Simulation summary

an extra W atom in amorphous Si2N2O, charge +3, Fermi level at mid-gap, mean over cells' lowest sites / r2SCAN+rVV10 on r2SCAN geometries (remark: not checked against measurements; a learned potential made the glass; the guest binds to a flaw of the glass in some cells) / solution energy relative to bulk W: 7.07 eV / incorporation energy relative to an isolated W atom: -1.28 eV
TiB2 (space group P6/mmm, no. 191), interstitial N atom (N_i), lowest-energy site, N referenced to gas-phase N2 / RPBE on rescaled r2SCAN geometries (remark: not checked against measurements) / E_sol (no ZPE): 4.89 eV / solution energy including r2SCAN zero-point energy: 4.94 eV
RuSi (space group Pm-3m, no. 221), Ru-site Ta (Ta_Ru) / PBEsol on r2SCAN geometries (remark: not checked against measurements) / defect formation energy of dissolved Ta, chemical potentials fixed by bulk Ta and bulk Ru: 1.80 eV
Mo3Si (space group Pm-3n, no. 223), Mo-site Y (Y_Mo) / optB86b-vdW on r2SCAN geometries (remark: not checked against measurements) / defect formation energy of dissolved Y, chemical potentials fixed by bulk Y and bulk Mo: 1.48 eV
Nb2N (space group P-31m), Sb on N's site, the lowest of the inequivalent sites, rich limits set by the pure elements or spontaneous vacancies, ignoring other compounds / RPBE on r2SCAN geometries (remark: not checked against measurements) / solution energy of Sb under Nb-rich conditions, relative to bulk Sb: 5.60 eV / solution energy of Sb under N-rich conditions, relative to bulk Sb: 8.03 eV
Na2Si2O5 in non-crystalline form, one He atom, min.-energy site, 1 cell, d(center–nearest atom) = 2.67 Å in pristine glass, min. contact d(He···Na) = 2.67 Å / rev-vdW-DF2 on r2SCAN+rVV10 geometries (remark: not checked against measurements; a learned potential made the glass) / solution energy E_sol (gas-phase reference, negative = bound): -0.01 eV
extra Y atom in organosilicate glass (SiCOH) with one methyl group to three Si, charge state q = +2, electron chemical potential at midgap, average over the cells' most stable sites / DD-PBE0 on r2SCAN geometries (remark: not checked against measurements; the glass is a bond-switching model) / incorporation energy relative to an isolated Y atom: -4.42 eV
CuAl2 (space group I4/mcm, no. 140), Al-site K (K_Al), chemical potentials bounded by the elemental phases or spontaneous vacancy formation, competing compounds not considered / RPBE on r2SCAN geometries (remark: not checked against measurements) / solution energy of K under Cu-rich conditions, relative to bulk K: 2.42 eV / solution energy of K under Al-rich conditions, relative to bulk K: 2.64 eV
NbAl3 (space group I4/mmm, no. 139), Nb-site Si (Si_Nb) / optB86b-vdW on r2SCAN geometries (remark: not checked against measurements) / defect formation energy of dissolved Si, chemical potentials fixed by bulk Si and bulk Nb: 3.82 eV
ZrSi2 (space group Cmcm), Ir on Zr's site / PBEsol on r2SCAN geometries (remark: not checked against measurements) / defect formation energy of dissolved Ir, chemical potentials fixed by bulk Ir and bulk Zr: 2.68 eV
amorphous Ga2O3, one Ne atom, at one cell's lowest site, centred 2.45 Å from the nearest atom of the undisturbed glass, closest contact Ne to O 2.57 Å / rev-vdW-DF2 on r2SCAN+rVV10 geometries (remark: not checked against measurements; a learned potential made the glass) / solution energy E_sol (gas-phase reference, negative = bound): 0.26 eV
TaN (space group P-6m2, no. 187), bound Br–vacancy pair, with the vacancy on the Ta site,, Br neighbouring 6 N and 7 Ta, vacancy creation included, Br from HBr precursor giving off H2, Ta removed to its elemental phase / PBEsol on rescaled r2SCAN geometries (remark: not checked against measurements) / E_sol (no ZPE): 7.89 eV / solution energy including r2SCAN zero-point energy: 7.90 eV
interstitial Mo in amorphous La2Si2O7, q = 0, average of the lowest-energy sites of the cells / DD-PBE0 on r2SCAN geometries (remark: not checked against measurements; a learned potential made the glass) / incorporation energy relative to an isolated Mo atom: -1.23 eV
Ti3SiC2 (space group P6_3/mmc, no. 194), C-site Os (Os_C) / RPBE on r2SCAN geometries (remark: not checked against measurements) / dissolution energy of Os with bulk Os and diamond as reference states: 6.14 eV
CoSi (space group P2_13, no. 198), bound S–vacancy pair, with the vacancy on the Co site,, S coordinated by 3 Co and 5 Si, vacancy formation energy included, S referenced to S2 gas and removed Co to elemental Co / DFT (r2SCAN) (remark: not checked against measurements) / E_sol (no ZPE): 4.50 eV / solution energy E_sol including zero-point energy: 4.53 eV
Ru2Al3 (space group I4/mmm), C trapped at a vacancy of Al, the lowest of the inequivalent Al sites, C next to 4 Ru and 1 Al, including the vacancy's formation, C taken from diamond, removed Al referred to the pure element / DFT (r2SCAN) (remark: not checked against measurements) / E_sol (no ZPE): 2.76 eV
NbC (space group Fm-3m, no. 225), Nb-site K (K_Nb), chemical potentials bounded by the elemental phases or spontaneous vacancy formation, competing compounds not considered / optB86b-vdW on r2SCAN geometries (remark: not checked against measurements; may not be converged with the cell's size) / solution energy of K under Nb-rich conditions, relative to bulk K: 5.72 eV / solution energy of K under C-rich conditions, relative to bulk K: 5.60 eV
interstitial Rh in amorphous CaMgSi2O6, charge state q = +3, electron chemical potential at midgap, average over the cells' most stable sites / HSE06 on r2SCAN geometries (remark: not checked against measurements; a learned potential made the glass) / incorporation energy relative to an isolated Rh atom: -1.32 eV
Ni2Al3 (space group P-3m1, no. 164), Al-site Sc (Sc_Al), most favorable crystallographically distinct site / optB86b-vdW on r2SCAN geometries (remark: not checked against measurements) / defect formation energy of dissolved Sc, chemical potentials fixed by bulk Sc and bulk Al: 0.62 eV
IrSi (space group Pnma, no. 62), Si-site Ca (Ca_Si) / PBEsol on r2SCAN geometries (remark: not checked against measurements; may not be converged with the cell's size) / defect formation energy of dissolved Ca, chemical potentials fixed by bulk Ca and bulk Si: 2.85 eV
HfC (space group Fm-3m, no. 225), C-site Ir (Ir_C) / PBEsol on r2SCAN geometries (remark: not checked against measurements) / dissolution energy of Ir with bulk Ir and diamond as reference states: 5.70 eV
interstitial Ir in amorphous InGaZnO4, charge state q = -1, electron chemical potential at midgap, average over the cells' most stable sites / DFT (r2SCAN) (remark: not checked against measurements; a learned potential made the glass; charge or spin leaves the guest in some cells) / solution energy relative to bulk Ir: 3.59 eV / incorporation energy relative to an isolated Ir atom: -3.51 eV
Ni2Si (space group Pnma, no. 62), interstitial Pd atom (Pd_i) / DFT (r2SCAN) (remark: not checked against measurements; it pushes an atom of Ni off its site) / solution energy of Pd relative to bulk Pd: 3.11 eV
amorphous SiO2 (densified) containing one interstitial Ga atom, charge state q = +2, electron chemical potential at midgap, average over the cells' most stable sites / r2SCAN+rVV10 on r2SCAN geometries (remark: not checked against measurements; the glass is a bond-switching model) / solution energy relative to bulk Ga: 3.41 eV / incorporation energy relative to an isolated Ga atom: 0.38 eV